## CH3CH2I(a) → CH2CH2I(a) + H(a) on the Mo(110) surface with a preadsorbed bromine density of 5.3 atoms/nm², 1.12 nm² of surface per periodic cell
RPBE//rev-vdW-DF2 results
remark: the layer rearranges into a higher form than its reference, and a lower one may exist; any barrier to entering the layer is left out; the saddle is mainly another motion than the bond's breaking; further bonds break past the saddle; the top lies below the separated reactants or products
apparent activation barrier, referenced to the gas-phase reactant: 0.62 eV

## hydroxylated hexagonal La2O3(0001), with 10.0 OH per nm², Cl atom (in Cl3Ti; bonded to Ti, and to La of the surface; accepting 2 H bonds from O; one of 2 alike) of the adsorbed product of the step O-H* + TiCl4 → O-TiCl3* + HCl, coverage 0.83 per nm²
HSE06 ΔSCF on r²SCAN+rVV10 geometries results
remark: not checked against measurements; one of several forms of this termination; the surface is metastable, as it has a lower form; the product may have lower forms; a little less sure, as it converged slowly
Cl 2p3/2 binding energy shift relative to Cl bonded to Ti in gas-phase TiCl4: -3.99 eV

## a-InGaZnO (In:Ga:Zn = 1:4:1), O vacancy (charge +1; the missing O was bonded to 2 Ga and 1 Zn; nearest metals Ga at 1.7 Å, Ga at 2.5 Å, Zn at 2.6 Å, Ga at 2.9 Å and Ga at 3.5 Å)
HSE06 on r²SCAN geometries results
remark: not checked against measurements; a learned potential made the glass; it may ionize in a larger cell; this form is never the stable one in HSE06
RMS field spread σB of the whole In, Ga and H EPR hyperfine pattern about its center of gravity: 141.2 mT
overall ESR hyperfine broadening from In, Ga and H nuclei (standard deviation σ, single dominant nucleus excluded): 16.6 mT
spin participation ratio (as a fraction of a cell of about 170 atoms): 0.022

## amorphous In-Ga-Zn oxide (In:Ga:Zn = 1:3:6), O atom (bonded to 4 Zn at 2.02 to 2.06 Å), defect-free, quenched sample 8
r²SCAN with semicore states results
remark: such values missed their lab check; a learned potential made the glass
¹⁷O C_Q: -1.47 MHz

## the reactant complex of the gas-phase protolysis PtF6 + (CH3)3CNH2 → Pt((CH3)3CNH)F5 + HF, triplet
ωB97M-V//ωB97X-D3(BJ) results
remark: not checked against measurements; strong spin-orbit coupling is left out
298 K enthalpy referenced to the isolated reactants: -254.8 kJ/mol

## N2H4* → NH2NH* + H* step on an Ru(10-15) slab with 1.2 chd per nm² already adsorbed, 1.69 nm² cell, chd: 1,3-cyclohexadiene
r²SCAN+rVV10//rev-vdW-DF2 results
remark: the same calculation in rev-vdW-DF2 missed its lab check on clean surfaces' barriers
barrier height from the adsorbed reactant to the transition state: 0.70 eV
reverse Ea relative to isolated adsorbed products: 1.61 eV

## wurtzite ZnO (space group P63mc), Ag on Zn's site next to a vacancy of Zn, charge -2, spin 1/2, about Cs symmetry, nucleus: Zn with 4 O at 1.89 to 2.00 Å, 2.96 Å from the atom with the most spin, mean of 2 alike
DD-PBE0 on HSE06 geometries results
⁶⁷Zn electric quadrupole coupling e²qQ/h: -16.3 MHz
Voronoi spin population of the atom: 0.003 electrons

## Si–Si bond rupture in aqueous medium with HF2⁻ as the etching species (silicon represented by the cluster SiH2(SiH3)–SiH3), extra explicit waters: 2, etchant: 1 M, mechanism: associative
DLPNO-CCSD(T)/CBS//B3LYP-D4 plus ωB97M-V/SMD solvation results
remark: this method missed its lab check
Gibbs free energy barrier at 25 °C (largest rise from the reactants or any preceding minimum): 113.0 kJ/mol
log₁₀(k_TST/s⁻¹) per bond (25 °C, [etchant] = 1 M): -7.0

## hydroxylated monoclinic HfO2(001) surface bearing 7.6 bridging OH per nm², reaction O-H* + O-Si(SiCl3)Cl2* → (O)2Si(SiCl3)Cl* + HCl (later ligand exchange; following O-H* + Si2Cl6 → O-Si(SiCl3)Cl2* + HCl; the grafted Si is bonded to two O and one OH of the surface; SiCl3 = trichlorosilyl), calculated in a cell of 1.06 square nanometers
r²SCAN+rVV10 results
slab HOMO energy vs. vacuum before reaction: -7.03 eV
vacuum-aligned lowest empty level of the slab before the surface reaction: -3.13 eV
vacuum-aligned highest occupied eigenvalue of the slab in the final state without any gas-phase product: -7.12 eV
vacuum-referenced LUMO level of the slab after the step and desorption of any gaseous product: -2.67 eV

## amorphous oxide of Ga and Zn in the atomic ratio 1:2, O atom (bonded to 1 Ga and 2 Zn at 1.83 to 1.94 Å), undefected host, quenched structure no. 3
LAK on r²SCAN geometries results
remark: such values missed their lab check; a learned potential made the glass
¹⁷O C_Q: 4.01 MHz

## amorphous In-Ga-Zn oxide (In:Ga:Zn = 3:2:1), O atom (bonded to 1 In and 2 Ga; 3.25 Å from the defect) at an O vacancy (charge 0; the missing O was bonded to 3 In; nearest metals In at 1.7 Å, In at 2.0 Å, In at 2.3 Å, Ga at 3.0 Å and Ga at 3.5 Å)
LAK on r²SCAN geometries results
remark: such values missed their lab check; a learned potential made the glass
¹⁷O C_Q: 4.27 MHz

## Ru(acac)3 adsorbate on the Al/Ru-terminated RuAl(110) slab, acac: acetylacetonate
r²SCAN+rVV10//rev-vdW-DF2 results
remark: the same calculation in rev-vdW-DF2 missed its lab check; the slab's lower magnetic state isn't used
E_ads (negative if bound): -4.40 eV
formation energy relative to Ru(s), CH4(g), H2O(g) and H2(g): 14.52 eV